Computed values

With DFT-r2SCAN, we obtain for the silver copper titanium selenide AgCuTiSe₃ (P2₁/m) an electrons per atom (filled shells, Se 4p) of 4.7 and a band centre from the valence band top (filled shells, Se 4p) of -3.52 eV.
Calculations on Cs2CdSnO4 (I-4) with r²SCAN shifted to the HSE06 gap yield a refractive index at 589 nm (across c) of 1.90 and a refractive index at 589 nm (along c) of 1.85.
With DFT-r2SCAN, we obtain for the lanthanum scandium sulfide LaSc₃S₆ (P2₁/m) a mean Bader basin volume (La) of 19.8 Å³, a mean Bader basin volume (Sc) of 10.3 Å³ and a mean Bader basin volume (S) of 26.9 Å³.
Calculations on the cesium scandium plutonium bromide CsScPuBr₆ (P312) with r²SCAN+U yield a mean Bader charge (Cs) of 0.89 e, a mean Bader charge (Sc) of 1.83 e, a mean Bader charge (Pu) of 1.68 e and a mean Bader charge (Br) of -0.73 e.
With DFT-HSE06, we obtain for the thorium ruthenium phosphide ThRu₄P₁₂ (Im3̄) a theoretical least direct gap of 0.80 eV, a theoretical band gap with spin-orbit coupling of 0.37 eV and a theoretical least direct gap with spin-orbit coupling of 0.79 eV.
With DFT-r2SCAN, we obtain for the manganese zinc germanide Mn₂ZnGe (P4/mmm) a largest spin moment within a sphere of 3.51 μB and a best other order less best altermagnet of -2.6 meV per magnetic atom.
Calculations on the barium chromium sulfide BaCrS₂ (P4/nmm) with DFT-r2SCAN yield a bulk over shear modulus of 2.09, a longitudinal sound speed of 4.60 km/s, a transverse sound speed of 2.49 km/s, a mean sound speed of 2.78 km/s, a Debye temperature of 285 K and a minimum lattice thermal conductivity of 0.63 W/(m K).
With DFT-r2SCAN, we obtain for CaPt2Ga (R-3m) a formation energy of -1.01 eV per atom.
With DFT-r2SCAN, we obtain for LiAmO2 (Pnma) a states at Fermi level with spin-orbit coupling of 0.54 per eV per atom.
Calculations on ScTaRu₂ intermetallic (P4/mmm) with DFT-r2SCAN (remark: metallic, and in good metals electrons carry most of the heat) yield a bulk over shear modulus of 1.87, a longitudinal sound speed of 5.59 km/s, a transverse sound speed of 3.12 km/s, a mean sound speed of 3.48 km/s, a Debye temperature of 411 K and a minimum lattice thermal conductivity of 1.0 W/(m K).
Calculations on Sr4Ta2O9 (P21/c) with DFT-r2SCAN yield a volume of 14.3 Å³ per atom.
Calculations on the thorium tungsten boride ThWB₄ (Cmmm) with DFT-r2SCAN yield a plasma frequency of 3.11 eV, a rms Fermi velocity of 3.61 ×10⁵ m/s, a resistivity times mean free path of 20.1 ×10⁻¹⁶ Ω m², a lowest plasma frequency of 2.31 eV, a highest plasma frequency of 3.86 eV and a resistivity times mean free path along best axis of 13.6 ×10⁻¹⁶ Ω m².